Computed values

At the HSE06 hybrid DFT level, C$_{9}$H$_{9}$ClO [Fdd2] shows a theoretical minimum direct band gap of 4.14 eV and a theoretical E$_{gap}$ with SO coupling of 4.14 eV.